Calculated properties

orthorhombic UNa2TeO7 in Ama2 by r²SCAN => maximum e31,f 0.19 C/m², energy-harvesting figure of merit FOM_max 0.32 GPa
tetragonal In5RhZr in P4/mmm by r²SCAN => ⟨v_F²⟩^(1/2) 0.77 ×10⁶ m/s, logarithmic moment ωln of the Eliashberg function 11 meV, coupling-weighted RMS phonon energy 13 meV, product λ⟨ω²⟩ of electron-phonon coupling strength and mean-square phonon energy 74 meV², phonon energy ħω where cumulative λ(ω) reaches λ/2 11 meV, maximum phonon energy 26 meV